We ran r2SCAN meta-GGA on IrNiZr in P63/mmc and found that its elastic shear modulus is 71 GPa and its Young modulus is 193 GPa.
When βII-CoLi2O4Si (gap: HSE06, wavelength: 589, thickness: 500) is calculated with r2SCAN+U with independent particles and HSE06's gap, where absorption reaches 1 per μm, the optical absorption edge taken at α = 1 μm⁻¹ is 5.11 eV.
When AlB6Nb2 in P6/mmm is calculated with r2SCAN meta-GGA, the calculated electronic band gap is 0.00 eV.
When BiNSr3 in Pm-3m is calculated with r2SCAN meta-GGA, the compression modulus is 48 GPa.